r²SCAN gives γ′-Ni3Al (space group Pm-3m) a lattice parameter along the a axis of 3.524 Å. Measurements on it find a = 3.57 Å (L1_2 (γ'), 298 K, stoichiometric).